Computed values

- HgLi2SSe3Si in P1, P1 order with 67% unlike pairs: HSE06 calculated band gap 3.0 eV